Calculated properties

## Pd_5 on clean AlN(10-10), most favorable adsorption geometry found, cluster unreacted with the surface
r²SCAN+rVV10 results
remark: this method missed its lab check; a larger cell may hold a lower, longer shape
island binding energy per atom with respect to well-separated adatoms (> 0 if bound): 0.52 eV
E_(N−1) + E_1 − E_N (adsorbed clusters and isolated adatom): 0.96 eV
binding energy per atom relative to free atoms (positive = bound): 3.57 eV
reaction energy for dissociation into adsorbed fragments of 3 and 2 atoms: 1.29 eV